According to optB88-vdW, a Sc5CN4(001) slab (I4/m) (t_film = 9.0 Å) has an electronic density of states near the Fermi level (within about 0.2 eV) of 0.419 states/eV per atom.

According to GGA-PBEsol, a Ta2VW3(110) slab (P4/mmm) (t_film = 8.9 Å) has an electronic density of states near the Fermi level (within about 0.2 eV) of 0.898 states/eV per atom.